r2SCAN+D4+SOC predicts that ThNa2P2 (P-3m1, no. 164) has a me* of 0.66 m_e.
PET-OMat-S (machine-learned potential) predicts that the (110) surface of VNiO4 (C2/c, no. 15) (4.5 Å slab) has an E_surf of 0.32 J/m².
DFT-r2SCAN gives VPt12Zn3 (P4/mmm) an electronic density of states near the Fermi level (within about 0.4 eV) of 0.726 states/eV per atom.
OFR2 predicts that H2MnPO5 (C2/c, no. 15) (remark: not the ground state) has a maximum atom-resolved spin moment of 3.641 μB.
DFT-r2SCAN gives Mg substituting for Bi (site 1 of 2) in Sr2Bi2O5 (P21/m) (1 in 8) a ΔE_sub of -0.31 eV.
DFT-HSE06 gives the (010) surface of Cd2MgSSe2 (Immm, no. 71) (11.0 Å slab) an ionisation energy of 5.71 eV.
PET-OMat-S (machine-learned potential) predicts that a neutral Cu vacancy (5-fold site) in La2Cu2P3 (P-1) (28-atom cell, from the pure elements) has a formation energy of 1.05 eV.
HSEsol predicts that Nb2WSi3Ge3 (C2) has an electronic density of states near the Fermi level (within about 0.4 eV) of 0.228 states/eV per atom, an isotropic shear modulus μ (Hill approximation) of 155.7 GPa, a polycrystalline Young's modulus (Hill) of 371.1 GPa, a largest normal-mode wavenumber at the simulation cell's Brillouin-zone center of 388.7 cm^-1, a Poisson's ratio (Voigt–Reuss–Hill average) of 0.191 and a vL (polycrystal) of 6.918 km s⁻¹.